- Ni<sub>6</sub>Mo<sub>2</sub>Sb<sub>2</sub>O<sub>17</sub> (space group #155): r2SCAN+U+rVV10 G 48 GPa, Young's modulus 120 GPa
- TiCuSi (space group #62): r²SCAN G 84 GPa, Young's modulus 215 GPa
- Sr<sub>5</sub>Nb<sub>2</sub>O<sub>10</sub> (space group #5): r²SCAN G 50 GPa, Young's modulus 129 GPa
- Ge<sub>3</sub>I<sub>4</sub>Br<sub>2</sub> (space group #164): r2SCAN+D4 G 8 GPa, Young's modulus 22 GPa
- Ti<sub>3</sub>VRe<sub>2</sub>O (space group #227): r²SCAN G 115 GPa, Young's modulus 296 GPa
- Hf4Zr8C8S5 (space group Pm): r²SCAN G 121 GPa, Young's modulus 292 GPa
- Sr<sub>2</sub>Ho<sub>3</sub>Ir<sub>4</sub>Ge<sub>4</sub>Si<sub>6</sub> (space group #127): r²SCAN G 65 GPa, Young's modulus 165 GPa
- Y<sub>7</sub>Ge<sub>6</sub>Se<sub>20</sub> (space group #10): r2SCAN+rVV10 G 14 GPa, Young's modulus 37 GPa
- Ga<sub>3</sub>BO<sub>6</sub> (space group #62): r2SCAN+rVV10 G 100 GPa, Young's modulus 260 GPa
- BaBe2WN4 (space group P31c): r²SCAN G 57 GPa, Young's modulus 149 GPa
- CsNa<sub>3</sub>Li<sub>12</sub>Ge<sub>4</sub>O<sub>16</sub> (space group #87): r²SCAN G 37 GPa, Young's modulus 95 GPa
- MgInAlAs<sub>2</sub>Te (space group #186): r2SCAN+rVV10 G 24 GPa, Young's modulus 62 GPa
- RbKNb<sub>2</sub>O<sub>6</sub> (space group #123): r²SCAN G 29 GPa, Young's modulus 77 GPa
- Hf<sub>2</sub>NbOs<sub>4</sub>Ga (space group #123): r²SCAN G 130 GPa, Young's modulus 333 GPa
- GeSi<sub>9</sub> (space group #82): r²SCAN G 68 GPa, Young's modulus 164 GPa
- K<sub>2</sub>PbCdSe<sub>4</sub> (space group #121): r2SCAN+rVV10 G 15 GPa, Young's modulus 38 GPa
- La<sub>4</sub>Pd<sub>2</sub>ThTe<sub>8</sub> (space group #3): r2SCAN+rVV10 G 23 GPa, Young's modulus 61 GPa
- Cu2Ti8Se16I (space group R3m): r2SCAN+rVV10 G 12 GPa, Young's modulus 33 GPa
- MgTaCoOs (space group #216): r²SCAN G 102 GPa, Young's modulus 259 GPa
- Pb<sub>12</sub>Ti<sub>11</sub>TcO<sub>35</sub>F (space group #1): r²SCAN G 45 GPa, Young's modulus 112 GPa
- LiBiO<sub>2</sub>(OH)<sub>2</sub> (space group #14): r2SCAN+rVV10 G 56 GPa, Young's modulus 138 GPa
- Cu<sub>2</sub>O<sub>3</sub> (copper(III) oxide) (space group #167): r2SCAN+U G 97 GPa, Young's modulus 251 GPa
- Zr3Ta6C7 (space group P-31m): r²SCAN G 125 GPa, Young's modulus 322 GPa
- Eu4As2O (space group I4/mmm): r2SCAN+rVV10 G 36 GPa, Young's modulus 90 GPa